Simulation summary

## C6H4AgN5 (P-1), (011) surface, ending in H over CH, CH, C and CN, from the bulk band edges
r²SCAN+rVV10 results
IP: 5.40 eV

## GeAsTe₃ (P3̄1m, no. 162), (101̄3) surface, outermost layer Te, subsurface Te, a half-occupied layer of Ge, Te, As, Te and Te, from the bulk band edges
HSE06 hybrid DFT results
IP: 4.90 eV

## SrAgAsO₄ (Cmcm, no. 63), (010) surface, outermost layer a half-occupied layer of O, subsurface Ag, from the bulk band edges
r2SCAN meta-GGA results
IP: 6.69 eV

## GdO₂ (C2/m, no. 12), (001) surface, outermost layer O, subsurface Gd, from the bulk band edges
HSE06 hybrid DFT results
IP: 6.52 eV